Simulation summary

With r²SCAN, we obtain for EuCoOS (P63mc) a quadrupole coupling size (O) of 2.04 MHz, a highest NQR line (O) of 0.612 MHz, a field gradient Vzz (S) of -2.12 ×10²¹ V/m², a field gradient's asymmetry (S) of 0.00, a quadrupole coupling size (S) of 3.56 MHz and a highest NQR line (S) of 1.78 MHz.

Calculations on Na2Mg3Cl8 (R-3m) with r²SCAN yield a quadrupole coupling size (Mg) of 1.63 MHz and a highest NQR line (Mg) of 0.464 MHz.

Calculations on SrPd4AlSn2 (R-3m) with r²SCAN yield a quadrupole coupling size (Al) of 3.13 MHz, a highest NQR line (Al) of 0.938 MHz, a field gradient Vzz (Sn) of 6.96 ×10²¹ V/m² and a field gradient's asymmetry (Sn) of 0.00.

Calculations on RuZnSn4 (I4/mcm) with r²SCAN yield a quadrupole coupling size (Zn) of 21.9 MHz, a highest NQR line (Zn) of 6.57 MHz, a field gradient Vzz (Sn) of 5.52 ×10²¹ V/m² and a field gradient's asymmetry (Sn) of 0.96.

Calculations on TaO2 (tantalum dioxide) (I41/amd) with r²SCAN yield a quadrupole coupling size (O) of 2.53 MHz and a highest NQR line (O) of 0.697 MHz.

With r²SCAN, we obtain for HfPtAl (P-62m) a quadrupole coupling size (Al) of 1.86 MHz and a highest NQR line (Al) of 0.503 MHz.

Calculations on Y2CuTiS5 (Cmc21) with r²SCAN yield a quadrupole coupling size (Ti) of 14.3 MHz and a highest NQR line (Ti) of 3.00 MHz.

Calculations on Ag2RhV2Se6 (P-1) with r²SCAN yield a quadrupole coupling size (V) of 4.40 MHz and a highest NQR line (V) of 0.936 MHz.

With r²SCAN, we obtain for KCrP2O5S2 (C2) a quadrupole coupling size (S) of 26.5 MHz and a highest NQR line (S) of 14.2 MHz.

With r²SCAN, we obtain for PrAsO4 (I41/a) a quadrupole coupling size (O) of 8.28 MHz and a highest NQR line (O) of 2.46 MHz.

With r²SCAN+rVV10, we obtain for Rb4SbBr (C2/c) a quadrupole coupling size (Br) of 3.38 MHz and a highest NQR line (Br) of 1.76 MHz.

Calculations on Tl2AgNbSe4 (Fddd) with r²SCAN+rVV10 yield a quadrupole coupling size (Nb) of 12.9 MHz, a highest NQR line (Nb) of 1.98 MHz, a field gradient Vzz (Se) of 11.3 ×10²¹ V/m² and a field gradient's asymmetry (Se) of 0.27.

With r²SCAN, we obtain for GdNi3Al9 (R32) a quadrupole coupling size (Ni) of 2.95 MHz and a highest NQR line (Ni) of 1.49 MHz.

Calculations on Mg2Ni3Ge (P63/mmc) with r²SCAN yield a quadrupole coupling size (Ni) of 9.32 MHz, a highest NQR line (Ni) of 5.03 MHz, a field gradient Vzz (Ge) of -9.05 ×10²¹ V/m², a field gradient's asymmetry (Ge) of 0.00, a quadrupole coupling size (Ge) of 42.9 MHz and a highest NQR line (Ge) of 7.14 MHz.

Calculations on CuScSn2S5 (Cmc21) with r²SCAN yield a quadrupole coupling size (Sc) of 5.68 MHz and a highest NQR line (Sc) of 1.19 MHz.

Calculations on GaGeSb (R-3m) with r²SCAN+rVV10 yield a quadrupole coupling size (Ge) of 1.86 MHz, a highest NQR line (Ge) of 0.310 MHz, a field gradient Vzz (Sb) of 20.7 ×10²¹ V/m², a field gradient's asymmetry (Sb) of 0.00, a quadrupole coupling size (Sb) of 272 MHz and a highest NQR line (Sb) of 81.5 MHz.